Calculated properties

* MgTiRuIr (F4̄3m), (111) in-plane biaxial strain of -2%: DFT-PBEsol lowest optical phonon at the zone centre (negative if imaginary) 164.4 cm⁻¹
* Hg₂Mg₄S₃Se₃ (P3m1): evGW0@PBEsol computed smallest direct gap 1.732 eV